Calculated properties

rutile SnO2 [P42/mnm], vacancy of Sn, net spin 1 μB at charge -3 and 0 μB at charge -4 by r²SCAN + one-dimensional multiphonon theory with HSE06 coupling (remark: an unsure charge correction; such values missed their lab check badly, and real capture can be far faster) → direct NMP electron capture cross section, 300 K, charge state -3 6e-19 cm²
indium zinc oxide (amorphous, 1 In per 1 Zn), O atom (bonded to 1 In and 2 Zn; 3.68 Å from the defect) at interstitial H (charge +1; as a hydroxyl; nearest metals Zn at 2.5 Å, Zn at 2.6 Å, Zn at 2.6 Å, In at 2.6 Å and In at 2.8 Å) by HSE06 on r²SCAN geometries (remark: such values missed their lab check; a learned potential made the glass; the sign means little, as η is near 1) → NQCC C_Q for ¹⁷O 4.38 MHz
pristine β-Ga$_{2}$O$_{3}$(010), C atom (in C4H10Al; bonded to 3 H and C; 2.5 Å above the adsorbate-free surface's top heavy atom) of reacted AlEt3 (split into C4H10Al (on Ga and O) and C2H5 (on Ga)), surface concentration Γ = 0.73 nm⁻² by r²SCAN on r²SCAN+rVV10 geometries (remark: the surface is metastable, as it has a lower form; other products may be lower) → ground-state Bader charge of C 0.05 e, Bader charge of C with the core hole (hole charge included) -1.08 e, gain in QTAIM electron population of the adsorbate due to the core hole (exaggerates the charge transfer) 0.11
Cl diffusion along the Σ9 (221)[1$\bar{1}$0] STGB in fcc Cu by PBEsol (remark: the same calculation in r2SCAN missed its lab check) → activation energy for migration of the Cl–vacancy pair on Cu sites along [1$\bar{1}$0] 0.57 eV, activation energy for migration of the Cl–vacancy pair on Cu sites along [11$\bar{4}$] 0.78 eV, diffusion barrier of the Cl interstitial or interstitialcy along [11$\bar{4}$] 0.65 eV
(10$\bar{1}$0) surface of AlN with one OH group bound to each outermost aluminum atom and one hydrogen atom to each outermost nitrogen atom, surface O atom (bonded to 2 H and Al; donating an H bond to F, donating an H bond to O; 0.1 Å above the adsorbate-free surface's top heavy atom) beside intact adsorbed WF6, surface concentration Γ = 1.08 nm⁻² by r²SCAN on r²SCAN+rVV10 geometries (remark: the surface is metastable, as it has a lower form; partly dissociated, with a bond stretched by over 18%; at best metastable, as a reacted form is lower; a bond of the surface opens) → ground-state Bader charge of O -1.47 e, Bader charge of O with the core hole (hole charge included) -0.97 e
monoclinic HfO2 [P21/c], Mg on Hf's site next to Y on Hf's site, charge -1, atom: O with 1 O at 1.50 Å, 1 Mg at 2.08 Å, 1 Hf at 2.21 Å and 1 Y at 2.85 Å, 2.1 Å from the defect by r²SCAN ΔSCF (remark: such values missed their lab check) → O 1s BE shift due to initial-state effects, relative to the same lattice site in the pristine bulk 1.90 eV
layered hexagonal (held flat) ZnO with Ga on 4.17% of the cation sites and compensating vacancies on 2.08% of the cation sites, stress-free, one quasi-random Zn45Ga2O48 cell by r²SCAN+rVV10 → volume/cation 22.33 Å³, c/a ratio 1.301
P42/nmc tetragonal ZrO$_{2}$, Eu on 6.25% of cation sites, compensating O vacancies on 1.56% of O sites, zero pressure, one Zr$_{30}$Eu$_{2}$O$_{63}$ SQS by r²SCAN+rVV10 (remark: this method missed its lab check) → relative energy with respect to the ferroelectric Pca2_1 phase -2.2 meV per formula unit